With DFT (r2SCAN), we obtain for an excess chlorine atom in a-WN (mean over cells, most stable site half filled in equilibrium with ideal Cl2 gas) (remark: not checked against measurements; a most stable site has a host atom moved to another place, and a lower one may have been missed; the glass itself settled at a site, which makes this unsure; a learned potential made the glass) a decimal logarithm of the gas-phase pressure in bar at 25 °C of 8.2, a decimal logarithm of the gas-phase pressure in bar at 100 °C of 8.5 and a decimal logarithm of the gas-phase pressure in bar at 400 °C of 8.8.

With PBEsol on rescaled r2SCAN geometries, we obtain for an excess oxygen atom in a-Ta$_{50}$C$_{25}$N$_{25}$ (mean over cells, most stable site half filled in equilibrium with ideal triplet O2 gas) (remark: not checked against measurements; a most stable site has a host atom moved to another place, and a lower one may have been missed; a learned potential made the glass) a decimal logarithm of the gas-phase pressure in bar at 25 °C of -123.2, a decimal logarithm of the gas-phase pressure in bar at 100 °C of -96.5 and a decimal logarithm of the gas-phase pressure in bar at 400 °C of -49.3.

Calculations on an extra N atom in amorphous WSi2 (mean over cells, most stable site half filled in equilibrium with ideal N2 gas) with RPBE on rescaled r2SCAN geometries (remark: not checked against measurements; a learned potential made the glass) yield a decimal logarithm of the gas-phase pressure in bar at 25 °C of -1.2, a decimal logarithm of the gas-phase pressure in bar at 100 °C of 0.9 and a decimal logarithm of the gas-phase pressure in bar at 400 °C of 4.6.

With RPBE on rescaled r2SCAN geometries, we obtain for an extra H atom in amorphous Ti35Si22N43 (mean over cells, most stable site half filled in equilibrium with ideal H2 gas) (remark: not checked against measurements; a learned potential made the glass) a decimal logarithm of the gas-phase pressure in bar at 25 °C of 1.5, a decimal logarithm of the gas-phase pressure in bar at 100 °C of 2.6 and a decimal logarithm of the gas-phase pressure in bar at 400 °C of 4.5.

Calculations on an excess oxygen atom in a-TiN (mean over cells, most stable site half filled in equilibrium with ideal triplet O2 gas) with RPBE on rescaled r2SCAN geometries (remark: not checked against measurements; a most stable site has a host atom moved to another place, and a lower one may have been missed; a learned potential made the glass) yield a decimal logarithm of the gas-phase pressure in bar at 25 °C of -129.7, a decimal logarithm of the gas-phase pressure in bar at 100 °C of -101.7 and a decimal logarithm of the gas-phase pressure in bar at 400 °C of -52.3.

Calculations on an extra N atom in amorphous TiSi (mean over cells, most stable site half filled in equilibrium with ideal N2 gas) with DFT (r2SCAN) (remark: not checked against measurements; a site's energy may be too low, if the glass itself settled; a learned potential made the glass) yield a decimal logarithm of the gas-phase pressure in bar at 25 °C of -67.0, a decimal logarithm of the gas-phase pressure in bar at 100 °C of -51.7 and a decimal logarithm of the gas-phase pressure in bar at 400 °C of -24.7.

Calculations on an excess hydrogen atom in a-Ta$_2$N (mean over cells, most stable site half filled in equilibrium with ideal H2 gas) with DFT (r2SCAN) (remark: not checked against measurements; a learned potential made the glass) yield a decimal logarithm of the gas-phase pressure in bar at 25 °C of -13.2, a decimal logarithm of the gas-phase pressure in bar at 100 °C of -9.2 and a decimal logarithm of the gas-phase pressure in bar at 400 °C of -2.0.

Calculations on an excess hydrogen atom in a-W$_2$N (mean over cells, most stable site half filled in equilibrium with ideal H2 gas) with DFT (r2SCAN) (remark: not checked against measurements; the glass itself settled at a site, which makes this unsure; a learned potential made the glass) yield a decimal logarithm of the gas-phase pressure in bar at 25 °C of -1.6, a decimal logarithm of the gas-phase pressure in bar at 100 °C of 0.1 and a decimal logarithm of the gas-phase pressure in bar at 400 °C of 3.2.

With PBEsol on rescaled r2SCAN geometries, we obtain for an excess hydrogen atom in a-TiN (mean over cells, most stable site half filled in equilibrium with ideal H2 gas) (remark: not checked against measurements; a learned potential made the glass) a decimal logarithm of the gas-phase pressure in bar at 25 °C of -17.3, a decimal logarithm of the gas-phase pressure in bar at 100 °C of -12.4 and a decimal logarithm of the gas-phase pressure in bar at 400 °C of -3.7.

With RPBE on rescaled r2SCAN geometries, we obtain for an excess fluorine atom in a-WSi$_2$ (mean over cells, most stable site half filled in equilibrium with ideal F2 gas) (remark: not checked against measurements; a cell of the glass isn't fully settled; a most stable site has a host atom moved to another place, and a lower one may have been missed; a learned potential made the glass) a decimal logarithm of the gas-phase pressure in bar at 25 °C of -61.0, a decimal logarithm of the gas-phase pressure in bar at 100 °C of -47.0 and a decimal logarithm of the gas-phase pressure in bar at 400 °C of -22.4.

With PBEsol on rescaled r2SCAN geometries, we obtain for an excess nitrogen atom in a-MoN (mean over cells, most stable site half filled in equilibrium with ideal N2 gas) (remark: not checked against measurements; a most stable site has a host atom moved to another place, and a lower one may have been missed; a learned potential made the glass) a decimal logarithm of the gas-phase pressure in bar at 25 °C of -21.6, a decimal logarithm of the gas-phase pressure in bar at 100 °C of -15.4 and a decimal logarithm of the gas-phase pressure in bar at 400 °C of -4.6.

With RPBE on rescaled r2SCAN geometries, we obtain for an extra N atom in amorphous Ti42Si8N50 (mean over cells, most stable site half filled in equilibrium with ideal N2 gas) (remark: not checked against measurements; the glass itself settled at a site, which makes this unsure; a most stable site has a host atom moved to another place, and a lower one may have been missed; a learned potential made the glass) a decimal logarithm of the gas-phase pressure in bar at 25 °C of -47.1, a decimal logarithm of the gas-phase pressure in bar at 100 °C of -35.8 and a decimal logarithm of the gas-phase pressure in bar at 400 °C of -15.9.

With RPBE on rescaled r2SCAN geometries, we obtain for an excess fluorine atom in a-W$_2$N (mean over cells, most stable site half filled in equilibrium with ideal F2 gas) (remark: not checked against measurements; the glass itself settled at a site, which makes this unsure; a most stable site has a host atom moved to another place, and a lower one may have been missed; a cell of the glass isn't fully settled; a learned potential made the glass) a decimal logarithm of the gas-phase pressure in bar at 25 °C of -71.2, a decimal logarithm of the gas-phase pressure in bar at 100 °C of -55.2 and a decimal logarithm of the gas-phase pressure in bar at 400 °C of -26.9.

Calculations on an excess hydrogen atom in a-Ta$_4$N$_5$ (mean over cells, most stable site half filled in equilibrium with ideal H2 gas) with RPBE on rescaled r2SCAN geometries (remark: not checked against measurements; a learned potential made the glass) yield a decimal logarithm of the gas-phase pressure in bar at 25 °C of 3.9, a decimal logarithm of the gas-phase pressure in bar at 100 °C of 4.5 and a decimal logarithm of the gas-phase pressure in bar at 400 °C of 5.6.

Calculations on an extra N atom in amorphous Ta4N5 (mean over cells, most stable site half filled in equilibrium with ideal N2 gas) with PBEsol on rescaled r2SCAN geometries (remark: not checked against measurements; the glass itself settled at a site, which makes this unsure; a most stable site has a host atom moved to another place, and a lower one may have been missed; a learned potential made the glass) yield a decimal logarithm of the gas-phase pressure in bar at 25 °C of -54.4, a decimal logarithm of the gas-phase pressure in bar at 100 °C of -41.6 and a decimal logarithm of the gas-phase pressure in bar at 400 °C of -19.0.

With RPBE on rescaled r2SCAN geometries, we obtain for an excess chlorine atom in a-Ti$_{42}$Si$_8$N$_{50}$ (mean over cells, most stable site half filled in equilibrium with ideal Cl2 gas) (remark: not checked against measurements; a most stable site has a host atom moved to another place, and a lower one may have been missed; the glass itself settled at a site, which makes this unsure; a site's energy may be too low, if the glass itself settled; a learned potential made the glass) a decimal logarithm of the gas-phase pressure in bar at 25 °C of -28.2, a decimal logarithm of the gas-phase pressure in bar at 100 °C of -20.7 and a decimal logarithm of the gas-phase pressure in bar at 400 °C of -7.5.

With PBEsol on rescaled r2SCAN geometries, we obtain for an extra H atom in amorphous Ta36Si14N50 (mean over cells, most stable site half filled in equilibrium with ideal H2 gas) (remark: not checked against measurements; a cell of the glass isn't fully settled; a learned potential made the glass) a decimal logarithm of the gas-phase pressure in bar at 25 °C of -9.3, a decimal logarithm of the gas-phase pressure in bar at 100 °C of -6.0 and a decimal logarithm of the gas-phase pressure in bar at 400 °C of -0.1.

Calculations on an extra H atom in amorphous Ru50Ta50 (mean over cells, most stable site half filled in equilibrium with ideal H2 gas) with PBEsol on rescaled r2SCAN geometries (remark: the same calculation in r2SCAN missed its lab check on diffusion barriers; a learned potential made the glass) yield a decimal logarithm of the gas-phase pressure in bar at 25 °C of -7.2, a decimal logarithm of the gas-phase pressure in bar at 100 °C of -4.4 and a decimal logarithm of the gas-phase pressure in bar at 400 °C of 0.8.

With DFT (r2SCAN), we obtain for an excess oxygen atom in a-Ti$_{35}$Si$_{22}$N$_{43}$ (mean over cells, most stable site half filled in equilibrium with ideal triplet O2 gas) (remark: not checked against measurements; a site's energy may be too low, if the glass itself settled; a most stable site has a host atom moved to another place, and a lower one may have been missed; a learned potential made the glass) a decimal logarithm of the gas-phase pressure in bar at 25 °C of -133.9, a decimal logarithm of the gas-phase pressure in bar at 100 °C of -105.1 and a decimal logarithm of the gas-phase pressure in bar at 400 °C of -54.0.

Calculations on an extra H atom in amorphous Ir45Ta55 (mean over cells, most stable site half filled in equilibrium with ideal H2 gas) with DFT (r2SCAN) (remark: this method missed its lab check on diffusion barriers; a learned potential made the glass) yield a decimal logarithm of the gas-phase pressure in bar at 25 °C of -6.7, a decimal logarithm of the gas-phase pressure in bar at 100 °C of -4.0 and a decimal logarithm of the gas-phase pressure in bar at 400 °C of 1.0.

With PBEsol on rescaled r2SCAN geometries, we obtain for an excess oxygen atom in a-W$_2$C (mean over cells, most stable site half filled in equilibrium with ideal triplet O2 gas) (remark: not checked against measurements; a learned potential made the glass) a decimal logarithm of the gas-phase pressure in bar at 25 °C of -61.2, a decimal logarithm of the gas-phase pressure in bar at 100 °C of -46.9 and a decimal logarithm of the gas-phase pressure in bar at 400 °C of -21.7.

Calculations on an excess fluorine atom in a-Ti$_{35}$Si$_{22}$N$_{43}$ (mean over cells, most stable site half filled in equilibrium with ideal F2 gas) with RPBE on rescaled r2SCAN geometries (remark: not checked against measurements; the glass itself settled at a site, which makes this unsure; a learned potential made the glass) yield a decimal logarithm of the gas-phase pressure in bar at 25 °C of -118.0, a decimal logarithm of the gas-phase pressure in bar at 100 °C of -92.6 and a decimal logarithm of the gas-phase pressure in bar at 400 °C of -47.7.

Calculations on an excess fluorine atom in a-Ti$_{42}$Si$_8$N$_{50}$ (mean over cells, most stable site half filled in equilibrium with ideal F2 gas) with PBEsol on rescaled r2SCAN geometries (remark: not checked against measurements; a most stable site has a host atom moved to another place, and a lower one may have been missed; a learned potential made the glass) yield a decimal logarithm of the gas-phase pressure in bar at 25 °C of -138.9, a decimal logarithm of the gas-phase pressure in bar at 100 °C of -109.3 and a decimal logarithm of the gas-phase pressure in bar at 400 °C of -57.0.

Calculations on an excess oxygen atom in a-Ta$_{75}$Si$_{25}$ (mean over cells, most stable site half filled in equilibrium with ideal triplet O2 gas) with DFT (r2SCAN) (remark: not checked against measurements; the glass itself settled at a site, which makes this unsure; a learned potential made the glass) yield a decimal logarithm of the gas-phase pressure in bar at 25 °C of -126.9, a decimal logarithm of the gas-phase pressure in bar at 100 °C of -99.5 and a decimal logarithm of the gas-phase pressure in bar at 400 °C of -50.9.